First-principles data

α-Al2O3 in R-3c, La on Al's site next to a vacancy of O, net spin 0 μB at charge 0 and 1 μB at charge -1 / r2SCAN meta-GGA (remark: such values missed their lab check) / photoluminescence linewidth at 0 K for recombination of a valence-band hole with the defect in charge state -1: 0.64 eV
AlSb in F-43m, primary Sb recoil, E_PKA = 14.3 eV, one run, T = 0 K, 144 atoms, CN = 4 (Al), initial velocity along [0.32 -0.48 1], 26° off the PKA→bonded neighbor vector, impact parameter b = 1.2 Å to Al 2.4 Å ahead / r2SCAN meta-GGA (remark: not checked against measurements) / maximum potential energy along the trajectory relative to the perfect crystal: 11.66 eV
HfSiO4 in I41/amd, Al on Si's site next to Ti on Hf's site, charge +2, spin 3/2, about C1 symmetry, nucleus: O with 1 Al at 1.79 Å and 1 Ti at 1.97 Å, 2.81 Å from the atom with the most spin / HSE06 hybrid DFT / ¹⁷O isotropic hyperfine coupling constant: -24.9 MHz / uniaxial hyperfine constant b of the oxygen-17 nucleus (A∥ = a + 2b): -32.6 MHz / nuclear quadrupole coupling constant of ¹⁷O: -9.84 MHz / ηQ: 0.50 / local spin population from Voronoi analysis: 0.700 electrons / Ns↑ − Ns↓ in the atom's PAW sphere: 0.014 electrons
amorphous oxide with a metal composition of In:Ga:Zn = 3:2:1, O atom (bonded to 3 In and 1 Ga; 1.53 Å from the defect) at an O vacancy (charge +2; the missing O was bonded to 2 In, 1 Ga and 1 Zn; nearest metals Ga at 2.0 Å, In at 2.1 Å, Zn at 2.2 Å, In at 2.2 Å and In at 3.4 Å) / r2SCAN meta-GGA (remark: such values missed their lab check; a learned potential made the glass) / C_Q(¹⁷O): -4.79 MHz / asymmetry parameter η of the electric field gradient tensor: 0.68
CH3CH2OH(ad) → CH3CHOH(ad) + H(ad) on EtCp/Rh(111) (EtCp precoverage 1.9 × 10¹⁴ cm⁻²), surface cell area 1.57 nm² / harmonic transition-state theory on optB88-vdW//rev-vdW-DF2 (remark: the same calculation in rev-vdW-DF2 missed its lab check on clean surfaces' barriers; any barrier to entering the layer is left out) / common logarithm of the reaction probability per surface collision from the gas phase at 300 °C, layer blocking not included: -3.3
H-covered GaN(000-1) surface, reaction InCH3(g) → InCH3* (adsorption of a growth species), θ_H = 0.75 ML, cell area 1.05 nm² / ωB97M-V//r2SCAN+rVV10 (remark: not checked against measurements) / adsorption energy E_ads (negative if bound): -1.23 eV
TiN/Al0.67Sc0.33N/TiN stack in short circuit ((0001)-oriented wurtzite film, Ti-terminated (111) electrodes), 8 cation planes thick, ordered alloy with zigzag chains of the rarer cation, rock-salt TiN strained to fit the film, single domain, with 1/3 O added for each outermost cation at its top interface, polarized away from the top interface / RPBE on r2SCAN+rVV10 geometries (remark: not checked against measurements; the electrode is strained by up to 5.6%; an interface reacted; sensitive to spin; carriers spilled into the film in r2SCAN+rVV10, so barriers and fields reflect a pinned band edge, not the interface) / internal electric field along the film normal (positive along the polarization): 10.9 MV/cm
ZrB2 in P6/mmm, Cl migration by the interstitial mechanism / RPBE on rescaled r2SCAN geometries (remark: not checked against measurements) / classical energy barrier to three-dimensional migration (no ZPE): 1.06 eV / 3D diffusion barrier with r2SCAN zero-point correction: 1.03 eV
interstitial F in non-crystalline In-Zn oxide of metal ratio In:Zn = 2:1, mean of the values at the individual sites / HSE06 + transition-state theory with r2SCAN prefactors (remark: a learned potential made the glass; not checked against measurements; a lower hop is often missed; one hop doesn't show how mobile it is) / log10 of the lowest-barrier hop rate per second, charge -1, F moving to another site, at 100 °C: -0.4 / log10 of the lowest-barrier hop rate per second, charge -1, F moving to another site, at 250 °C: 3.4 / log10 of the lowest-barrier hop rate per second, charge -1, F moving to another site, at 400 °C: 5.5
the reaction CoCp(CO)2* → Co(cyclo[CCHCHCHCH])(CO)2* + H* on Si-terminated CoSi2(111) precovered with 2.7 N(CH3)2 per nm², 1.49 nm² cell / harmonic transition-state theory on rev-vdW-DF2 (remark: this method missed its lab check on clean surfaces' barriers; may be too fast, as any rise to the separated fragments isn't counted) / log10(kf/s⁻¹) at 200 °C: 1.1 / log10(kf/s⁻¹) at 300 °C: 3.1 / log10(kf/s⁻¹) at 400 °C: 4.5 / common logarithm of the reaction probability per surface collision from the gas phase at 300 °C, layer blocking not included: -5.0
amorphous oxide with a metal composition of In:Ga:Zn = 2:1:1, O atom (bonded to 2 In and 1 Ga; 3.41 Å from the defect) at an O vacancy with one H 2.3 Å away (charge -1; as H on metal; the missing O was bonded to 1 In and 2 Ga; the metals nearest to the vacant site are Ga at 1.7 Å, In at 1.7 Å, Ga at 2.2 Å, Zn at 3.2 Å and In at 3.2 Å) / HSE06 on r2SCAN geometries (remark: such values missed their lab check; a learned potential made the glass; it may ionize in a larger cell; metals trap two of the electrons, and in HSE06 such forms are almost never as stable as charge +1; the sign means little, as η is near 1) / C_Q(¹⁷O): 4.92 MHz
a Ga dangling bond (backed by two Sb and one O) near the interface of Al2O3 on Ga-terminated GaSb(001), 0.0 Å into the GaSb from interface 1, the upper cation-terminated (001) face of GaSb against Al2O3 / HSE06 hybrid DFT (remark: one site in one model; this method failed its lab check on Si and SiC) / effective electron correlation energy, U_eff, of the defect in charge state 0: -0.16 eV
bare bixbyite In2O3(111), etch step *OH + *OH → *O + H2O(g) (H2O forming from OH and a neighbouring OH; once the site has reacted with 2 HBr), 1.78 nm² cell / r2SCAN+rVV10 (remark: not checked against measurements; other bonds change too; the initial surface may have a lower form) / reaction energy (to the separated products, at the best site found): 2.32 eV
ferroelectric LiNbO3 in R3c, Se substitutional on O / DD-RSH-CAM / Se–O nearest-neighbour bond length for charge +4: 1.75 Å / displacement of Se from the lattice site in charge state +4: 1.64 Å / Se–O nearest-neighbour bond length for charge +2: 1.80 Å / displacement of Se from the lattice site in charge state +2: 0.76 Å / Se–Li nearest-neighbour bond length for charge 0: 2.28 Å / displacement of Se from the lattice site in charge state 0: 0.44 Å
gaseous SnHF2, name: difluorohydridotin / binary-encounter-Bethe (BEB) theory on G0W0 levels//ωB97X-D3(BJ) (remark: not checked against measurements) / Maxwellian electron-impact ionization rate coefficient at Te = 2 eV: 8.1e-17 m³/s / Maxwellian electron-impact ionization rate coefficient at Te = 3 eV: 7.9e-16 m³/s / Maxwellian electron-impact ionization rate coefficient at Te = 5 eV: 6.1e-15 m³/s / Maxwellian electron-impact ionization rate coefficient at Te = 10 eV: 3.6e-14 m³/s
c-BN, Mn substitutional on B, charge 0, spin 2, about D2d symmetry, nucleus: B with 4 N at 1.54 to 1.58 Å, 2.6 Å from the atom with the most spin, mean of 8 alike / r2SCAN on HSE06 geometries (remark: the ground state is unsure; in a test radical the isotropic part was over 25% off the all-electron value) / isotropic ¹¹B hyperfine coupling constant: 3.90 MHz / ¹¹B anisotropic hyperfine constant b (A∥ = a + 2b): 1.34 MHz